Within PBE, the (112̄0) facet of InGaSb₂ (P3m1) (6.7 Å thick) is found to have an electron affinity of 4.21 eV.
Within PBE+D3, a neutral Sb-on-Al antisite (site 6 of 6) in Al2SbBi (Pm) (24-atom cell, from the pure elements) (remark: doubtful: it includes the strain energy of another functional's geometry) is found to have a formation energy of 1.84 eV.
Cu substituting for Zn (next to 1 S and 3 Se) in Cd₂ZnSSe₂ (Cm) (16.7% Cu-doped) was studied in r2SCAN+D4 (remark: doubtful: the moment doesn't fit the electron count, so bands are partly filled on this k-mesh), where its net spin moment of the cell equals 0.793 μB and its largest spin moment on one atom equals 0.293 μB.
The (112̄0) facet of CsCd₄P₃ (R3̄m) (8.7 Å thick) was studied in r2SCAN, where its surface energy equals 0.44 J/m².
A neutral Zn vacancy (site 5 of 6) in Zn₆SSe₃Te₂ (P3m1) (36-atom cell, μi = μi(pure element)) was studied in vdW-DF-cx (remark: doubtful: it includes the strain energy of another functional's geometry), where its formation energy equals 3.12 eV.
The (001) facet of calcium molybdenum oxide (I4₁/a) (13.8 Å thick) was studied in PBE, where its electron affinity equals 3.85 eV.
Within rSCAN, the (100) surface of InAl2PAs2 (Imm2) (4.1 Å film) is found to have an ionization energy of 5.85 eV.
Within PET-OMAD-S (machine-learned potential), a neutral Al vacancy in S phase (MgCuAl₂) (32-atom cell, μi = μi(pure element)) is found to have a formation energy of 1.43 eV.
Within PBE, a neutral N interstitial defect in IrRhAl₄ (I4/mmm) (cell size N_atoms = 24) is found to have a largest shift of a host atom of 0.254 Å.
NaBiS2 (R-3m) was studied in revPBE+D3(BJ) (remark: doubtful: it includes the strain energy of another functional's geometry), where its formation energy equals -0.95 eV per atom.
Within r2SCAN, ZrTi₂N₃ (Immm) is found to have a volume of 10.5 Å³ per atom.
I substituting for Se in CdZnSSe (R3m) (1/7 substitution) was studied in LDA, where its substitution energy equals 1.19 eV.